DFT results

crystal & space group & functional & remark & result \\
\hline
SiTe & Cmc21 & r2SCAN+rVV10 & - & mean on site force constant (Si) 195 N/m; mean on site force constant (Te) 112 N/m \\
cubic Tb2O3 & - & r²SCAN & - & mean on site force constant (Tb) 251 N/m; mean on site force constant (O) 166 N/m \\
RbLaMo2O8 & P4/nnc & r²SCAN & - & mean on site force constant (Rb) 29 N/m; mean on site force constant (La) 171 N/m; mean on site force constant (Mo) 956 N/m; mean on site force constant (O) 244 N/m \\
Ag2HgGeTeSe3 & Cm & r2SCAN+rVV10 & - & mean on site force constant (Ag) 54 N/m; mean on site force constant (Hg) 57 N/m; mean on site force constant (Ge) 179 N/m; mean on site force constant (Te) 111 N/m; mean on site force constant (Se) 116 N/m \\
YCuO3 & Pbcm & r²SCAN & - & mean on site force constant (Y) 187 N/m; mean on site force constant (Cu) 426 N/m; mean on site force constant (O) 209 N/m \\
Ca2SnMoO6 & P21/c & r²SCAN & - & mean on site force constant (Ca) 123 N/m; mean on site force constant (Sn) 411 N/m; mean on site force constant (Mo) 427 N/m; mean on site force constant (O) 183 N/m \\
LaBi2O4I & P4/mmm & r²SCAN & - & mean on site force constant (La) 190 N/m; mean on site force constant (Bi) 179 N/m; mean on site force constant (O) 127 N/m; mean on site force constant (I) 38 N/m \\
PdGa5 & I4/mcm & r²SCAN & - & mean on site force constant (Pd) 122 N/m; mean on site force constant (Ga) 74 N/m \\
CuHg2GaTe4 & I-42m & r2SCAN+rVV10 & - & mean on site force constant (Cu) 63 N/m; mean on site force constant (Hg) 68 N/m; mean on site force constant (Ga) 113 N/m; mean on site force constant (Te) 116 N/m \\
TmAgSe2 & P212121 & r²SCAN & - & mean on site force constant (Ag) 38 N/m; mean on site force constant (Tm) 108 N/m; mean on site force constant (Se) 101 N/m \\
LiGdP4O12 & C2/c & r²SCAN & - & mean on site force constant (Li) 69 N/m; mean on site force constant (Gd) 207 N/m; mean on site force constant (P) 1041 N/m; mean on site force constant (O) 393 N/m \\
Ba2AgSbO6 & I4/m & r²SCAN & - & mean on site force constant (Ag) 316 N/m; mean on site force constant (Ba) 99 N/m; mean on site force constant (Sb) 485 N/m; mean on site force constant (O) 156 N/m \\
AgFeO2 & C2/c & r2SCAN+U & - & mean on site force constant (Ag) 134 N/m; mean on site force constant (Fe) 212 N/m; mean on site force constant (O) 173 N/m \\
CaFeTeO6 & P-31c & r2SCAN+U & Force constants that were fitted to randomly displaced supercells do give a clearly imaginary mode, which these waves may have missed & mean on site force constant (Ca) 99 N/m; mean on site force constant (Fe) 383 N/m; mean on site force constant (Te) 694 N/m; mean on site force constant (O) 221 N/m \\
CaMg30VO32 & P4/mmm & r2SCAN+U & - & mean on site force constant (Ca) 282 N/m; mean on site force constant (Mg) 187 N/m; mean on site force constant (V) 291 N/m; mean on site force constant (O) 197 N/m \\
Y3Mg7Ru & P63/mmc & r²SCAN & - & mean on site force constant (Y) 85 N/m; mean on site force constant (Mg) 51 N/m; mean on site force constant (Ru) 132 N/m \\
BaSb3 & C2/m & r2SCAN+rVV10 & - & mean on site force constant (Ba) 57 N/m; mean on site force constant (Sb) 91 N/m \\
FeNbTe3 & P21/m & r2SCAN+rVV10 & - & mean on site force constant (Fe) 132 N/m; mean on site force constant (Nb) 163 N/m; mean on site force constant (Te) 116 N/m \\
AuGaO2 & P63/mmc & r²SCAN & - & mean on site force constant (Au) 176 N/m; mean on site force constant (Ga) 262 N/m; mean on site force constant (O) 226 N/m \\
Sr3YIrO6 & R-3c & r²SCAN & - & mean on site force constant (Sr) 117 N/m; mean on site force constant (Y) 289 N/m; mean on site force constant (Ir) 544 N/m; mean on site force constant (O) 159 N/m \\
BaAu & Pnma & r²SCAN & - & mean on site force constant (Ba) 47 N/m; mean on site force constant (Au) 33 N/m \\
Na5Sn2 & R-3m & r²SCAN & - & mean on site force constant (Na) 25 N/m; mean on site force constant (Sn) 48 N/m \\
CuHg2GaSe4 & I-42m & r2SCAN+rVV10 & - & mean on site force constant (Cu) 61 N/m; mean on site force constant (Hg) 71 N/m; mean on site force constant (Ga) 139 N/m; mean on site force constant (Se) 126 N/m \\
Rb3InS3 & C2/m & r2SCAN+rVV10 & - & mean on site force constant (Rb) 30 N/m; mean on site force constant (In) 174 N/m; mean on site force constant (S) 88 N/m \\